[LAK] LaB5C (P4mm, No. 99), P substitutional on C (P_C), 1 in 4: electronic density of states near the Fermi level (within about 0.4 eV) = 0.244 states/eV per atom
[GGA-PBEsol] vanadium chromium silicide (V3Cr3Si2) (R32, No. 155): electronic density of states near the Fermi level (within about 0.4 eV) = 0.593 states/eV per atom, E_mix (ref. V3Si and Cr3Si, both Pm-3n) = -58.56 meV/atom
[GGA-PBE] LuFeGaO4 (R3m) (remark: doubtful): electronic density of states near the Fermi level (within about 0.4 eV) = 0.428 states/eV per atom, spin polarisation in the vicinity of the Fermi level = -96.00 %
[r²SCAN+D3(BJ)] HfTiSe4 (P-3m1), neutral H interstitial, 24-atom cell (remark: doubtful): electronic density of states near the Fermi level (within about 0.4 eV) = 0.213 states/eV per atom
[GGA-PBEsol] TiWCN (P3m1, No. 156), Zr substitutional on Ti (Zr_Ti), 11.1% Zr: electronic density of states near the Fermi level (within about 0.4 eV) = 0.437 states/eV per atom, spin polarisation in the vicinity of the Fermi level = -3.64 %, maximum atom-resolved spin moment = 0.302 μB
[r²SCAN] SiSn (P3m1): electronic density of states near the Fermi level (within about 0.4 eV) = 0.137 states/eV per atom
[GGA-PBE] Ti3CN2 (P-3m1, No. 164), Sn substitutional on Ti (Sn_Ti) (next to 3 C and 3 N), 1 in 12: electronic density of states near the Fermi level (within about 0.4 eV) = 0.366 states/eV per atom
[PBEsol+SOC] La3Al11 (Immm), Hf substituting for La (site 1 of 2), 16.7% Hf: electronic density of states near the Fermi level (within about 0.4 eV) = 0.412 states/eV per atom
[GGA-PBEsol] barium strontium niobium oxide (BaSrNb2O6) (P4/mmm, No. 123), neutral O vacancy (V_O) (site 3 of 3), 30-atom cell: electronic density of states near the Fermi level (within about 0.4 eV) = 0.272 states/eV per atom
[r²SCAN] palladium selenide (PdSe2) (Pa-3, No. 205): electronic density of states near the Fermi level (within about 0.4 eV) = 0.554 states/eV per atom
[GGA-PBE] Ru2CoNiAl4 (R-3m): electronic density of states near the Fermi level (within about 0.4 eV) = 0.270 states/eV per atom
[r²SCAN] intermetallic Ta10NbV (C2/m, No. 12): electronic density of states near the Fermi level (within about 0.4 eV) = 1.276 states/eV per atom, E_mix (ref. Ta5Nb and Ta5V, both P2/m) = 2.184 meV/atom
[GGA-PBEsol] nickel iridium silicide (NiIrSi2) (Pmn21, No. 31), Cu substitutional on Ir (Cu_Ir), 25% Cu: electronic density of states near the Fermi level (within about 0.4 eV) = 0.245 states/eV per atom
[GGA-PBEsol] Ti2Rh5Cu2Al5 (P4mm): electronic density of states near the Fermi level (within about 0.4 eV) = 0.496 states/eV per atom, spin polarisation in the vicinity of the Fermi level = 1.47 %
[SCAN] Heusler VMn2Al (Fm-3m, No. 225) (remark: doubtful): electronic density of states near the Fermi level (within about 0.4 eV) = 0.441 states/eV per atom, spin polarisation in the vicinity of the Fermi level = 9.26 %, maximum atom-resolved spin moment = 3.285 μB; vs experimental value: ordered moment 1.5 μB (L21, for Mn, 298 K, neutron powder diffraction)
[PBE+D3(BJ)] NbWS2Se2 (P-6m2, No. 187), neutral interstitial Li (Li_i), 24-atom cell: electronic density of states near the Fermi level (within about 0.4 eV) = 0.331 states/eV per atom
[GGA-PBE] CaC2-type LaC2, Y substitutional on La (Y_La), 1 in 8: electronic density of states near the Fermi level (within about 0.4 eV) = 0.319 states/eV per atom
[LDA] C16 Zr2Rh: electronic density of states near the Fermi level (within about 0.4 eV) = 1.268 states/eV per atom
[r²SCAN+SOC] Zr2Fe (I4/mcm), neutral Zr interstitial, 24-atom cell: electronic density of states near the Fermi level (within about 0.4 eV) = 0.948 states/eV per atom
[LDA] PtPdTe2S2 (Pm, No. 6), neutral S antisite on the Te site (S_Te) (9-fold site), 24-atom cell: electronic density of states near the Fermi level (within about 0.4 eV) = 0.346 states/eV per atom
[GGA-PBE] MAX-phase Ti2CGe, Mo substitutional on Ti (Mo_Ti), 1 in 16: electronic density of states near the Fermi level (within about 0.4 eV) = 0.443 states/eV per atom
[r²SCAN+rVV10] α-Ti (P63/mmc, No. 194): electronic density of states near the Fermi level (within about 0.4 eV) = 1.075 states/eV per atom
[GGA-PBEsol] niobium titanium oxide (NbTi3O8) (Cmmm, No. 65), In substitutional on Ti (In_Ti) (site 1 of 2), 1 in 6 (remark: doubtful): electronic density of states near the Fermi level (within about 0.4 eV) = 0.218 states/eV per atom
[r²SCAN] SnPbSi4C5Ge (Cm): electronic density of states near the Fermi level (within about 0.4 eV) = 0.123 states/eV per atom
[GGA-PBE] L12 PtAu3 (remark: doubtful): electronic density of states near the Fermi level (within about 0.4 eV) = 0.438 states/eV per atom, enthalpy of mixing ΔH_mix with respect to pure Fm-3m gold and Fm-3m platinum = 38.87 meV/atom
[rVV10] TiMoS2Se2 (P3m1), neutral S-on-Se antisite (next to 3 Ti), 24-atom cell (remark: doubtful): electronic density of states near the Fermi level (within about 0.4 eV) = 0.285 states/eV per atom
[GGA-PBEsol] protactinium antimonide (Pa3Sb4) (I-43d, No. 220): electronic density of states near the Fermi level (within about 0.4 eV) = 2.181 states/eV per atom
[r²SCAN+rVV10] MoReS2Se2 (P1): electronic density of states near the Fermi level (within about 0.4 eV) = 0.387 states/eV per atom
[GGA-PBEsol] BaMg2Tl (Fm-3m): electronic density of states near the Fermi level (within about 0.4 eV) = 0.422 states/eV per atom
[GGA-PBEsol] intermetallic NbW (Pm-3m, No. 221): electronic density of states near the Fermi level (within about 0.4 eV) = 0.684 states/eV per atom, direction-averaged Drude plasma frequency = 8.119 eV, ρ0λ averaged over transport directions = 6.824 10⁻¹⁶ Ω m²
[GGA-PBEsol] Ti7Nb3Si6 (P-62m): electronic density of states near the Fermi level (within about 0.4 eV) = 0.842 states/eV per atom
[LDA] intermetallic Ti6Ni7Ga16 (Fm-3m, No. 225): electronic density of states near the Fermi level (within about 0.4 eV) = 0.442 states/eV per atom